Simulation summary

DFT (r2SCAN) run on Cu1 Sc1 Se2 (space group P-421m) finished: mh* (harmonic average over directions) = 0.686 m0
SOGGA11 run on Fr2 I6 In1 Lu1 (space group Fm-3m) finished: mh* (harmonic average over directions) = 2.851 m0, single-crystal elastic constant C11 = 0.17 GPa, single-crystal elastic constant C12 = 7.62 GPa, single-crystal elastic constant C44 = 3.98 GPa
AM05 run on O4 Sb1 Y1 (space group I41/a) (remark: doubtful) finished: mh* (harmonic average over directions) = 4.649 m0
r2SCAN+D3(BJ) run on Mg3 Se5 Zn2 (space group I-4m2) finished: mh* (harmonic average over directions) = 0.462 m0
DFT (r2SCAN) run on Ba2 Cd1 H6 (space group P-3m1) finished: mh* (harmonic average over directions) = 0.620 m0
DFT (PBEsol) run on Ag2 B1 Ga1 S4 (space group I-4) finished: mh* (harmonic average over directions) = 0.750 m0
TASK run on AuAlS2 (space group R-3m) finished: mh* (harmonic average over directions) = 0.619 m0
DFT (LDA) run on As4 Be1 Ge1 Si1 Zn1 (space group I-4) finished: mh* (harmonic average over directions) = 0.148 m0
rSCAN run on LiYPtSi (space group F-43m) finished: mh* (harmonic average over directions) = 0.251 m0
DFT (r2SCAN) run on Al1 O6 Sr2 V1 (space group Fm-3m) (remark: doubtful) finished: mh* (harmonic average over directions) = 1.087 m0
GLLB-SC run on Be1 P2 Si1 (space group Pna21) finished: mh* (harmonic average over directions) = 0.414 m0
DFT (r2SCAN) run on Al1 As5 Ga2 In2 (space group Imm2) finished: mh* (harmonic average over directions) = 0.120 m0